HSE06 gives a two-dimensional crystal of NiBr₂ an ionization potential of 7.2 eV.
PBE+D4 gives Al₂PSb (P3m1) ([11-20] axis strained uniaxially by -3%) a lowest optical-branch frequency at the BZ center (negative for an imaginary mode) of 59.32 cm^-1.
PBE predicts that Ru3Co2Al5 (P2/m) (+1.5% uniaxial strain along [100]) has a distance from Al to its farthest first-shell neighbor of 3.064 Å and a strain averaged over the two transverse directions of -0.408 %.
PBEsol gives MgCuAl4O8 (F-43m) (-1% uniaxial strain along [001]) a V/N of 9 Å^3/atom.
MACE-MPA-0 (machine-learned potential) gives TiMoCo4 (F-43m) an enthalpy of formation of -0.1 eV atom⁻¹.
PBE gives Ag3In4Sn (Pm) (+2% uniaxial strain along [001]) a theoretical band gap of 0.0 eV.
GFN1-xTB (tight binding) predicts that Pb4SnSe5 (R-3m) has a V/N of 25 Å^3/atom.
PET-OMat-S (machine-learned potential) gives AuAgPd₂In₂ (P-6m2) (remark: without LO-TO splitting) a highest Γ-point phonon frequency of 178 cm^-1.
PBE+U predicts that K₂Ni₂Si₂O₇ (P-31m) has a net spin moment of 0.0 μB per atom.
PBEsol predicts that WPt₆Al₆ (Cm) (-3% (001) biaxial strain) has a V/N of 15 Å^3/atom.
PBE gives Hf4AlN3 (P63/mmc) a crystallographic density Dx of 11.84 g/cm^3, a mean nearest-neighbour (NN) spacing of 2.334 Å, a unit cell dimension a of 3.196 Å, a c-axis lattice parameter of 24.82 Å and an average first-shell bond length around the Hf site of 2.259 Å.
RPBE gives W4S3Se5 (P3m1) (P3m1 order with 10% unlike pairs) a theoretical band gap of 0.8 eV.